DFT results

1. Co1 Mg2 Sc2 in I4/mmm, at 8 GPa: DFT (LDA) total magnetic moment per atom 0.05 Bohr magnetons per atom
2. Fe2 Ga2 Ir2 Nb1 Zr1 in P-4m2: DFT (PBEsol) total magnetic moment per atom 0.13 Bohr magnetons per atom
3. Cl4 Cs2 O2 Pu1 in C2/m: PBEsol+SOC total magnetic moment per atom 0.18 Bohr magnetons per atom
4. Au2 Mn1 Sc1 in P4/mmm, on the lattice of ScMnPt2: PBEsol+SOC total magnetic moment per atom 0.61 Bohr magnetons per atom
5. Gd1 Na1 O2 in R-3m: DFT (r2SCAN) total magnetic moment per atom 1.75 Bohr magnetons per atom
6. Fe8Ag in I4/mmm: DFT (r2SCAN) total magnetic moment per atom 2.38 Bohr magnetons per atom
7. C15 ZrFe2 in Fd-3m, on the lattice of NpFe2: DFT (PBEsol) total magnetic moment per atom 0.88 Bohr magnetons per atom [measured: unstrained ZrFe2 (cubic Laves, Fd-3m): saturation moment per atom = 1.04 μB (polycrystal, 4.2 K, saturation magnetization)]
8. Mn1 P2 Se2 in P-3m1: r2SCAN+rVV10 (remark: doubtful: it relaxed to a cell whose proportions differ from the given one's by over 8%) total magnetic moment per atom 0.56 Bohr magnetons per atom
9. Cr4MoN3 in P63/mmc: DFT (PBEsol) total magnetic moment per atom 0.00 Bohr magnetons per atom
10. Fe2 O7 P2 in P21/c: PBEsol+SOC total magnetic moment per atom 0.73 Bohr magnetons per atom
11. Au1 Fe8 in Immm, spins ferromagnetic: HSE03 total magnetic moment per atom 2.59 Bohr magnetons per atom
12. CsMn2F5 in Imma: DFT (r2SCAN) total magnetic moment per atom 0.00 Bohr magnetons per atom
13. Np1 Pd2 Si2 in I4/mmm: rMS-RPBEl (remark: not the ground state) total magnetic moment per atom 0.75 Bohr magnetons per atom
14. Cs2NaVClF5 in I4mm, spins ferromagnetic: MVS total magnetic moment per atom 0.20 Bohr magnetons per atom
15. Al1 Ga1 Ir4 Mn2 in P4/mmm: DFT (PBEsol) total magnetic moment per atom 1.00 Bohr magnetons per atom
16. Al1 Co1 Cu1 Ni1 in P4mm, on the lattice of RuNiCuAl: vdW-DF-cx total magnetic moment per atom 0.47 Bohr magnetons per atom
17. Al10 Nb1 Ni2 Ta1 Ti2 in I4/mmm: hybrid DFT (HSE06) total magnetic moment per atom 0.35 Bohr magnetons per atom
18. Mn1 Pd1 Pt1 Te6 in P312: DFT (r2SCAN) total magnetic moment per atom 0.35 Bohr magnetons per atom
19. TiNiCl6 in P-31m: PBE0 total magnetic moment per atom 0.25 Bohr magnetons per atom
20. Mn2Co4GeSb in P4/mmm: r2SCAN-L total magnetic moment per atom 1.38 Bohr magnetons per atom
21. Nb2CrMn3Co6 in C2/m: DFT (LDA) total magnetic moment per atom 1.49 Bohr magnetons per atom
22. Mo2FeGaN in P4/mmm, on the lattice of Cr2FeGaN: hybrid DFT (HSE06) total magnetic moment per atom 0.27 Bohr magnetons per atom
23. MnGaAl3 in Imma, spins ferromagnetic: SOGGA total magnetic moment per atom 0.11 Bohr magnetons per atom
24. Bi1 Ca1 Fe2 O6 in R3, spins alternating (0001) planes: DFT (r2SCAN) total magnetic moment per atom 0.10 Bohr magnetons per atom